We ran r2SCAN+SOC on Mg incorporated on the Nb sublattice (Mg_Nb) in β-Nb2C [P-31m] (1 in 18) and found that its density of states within about 0.4 eV of the Fermi level is 0.467 states/eV per atom.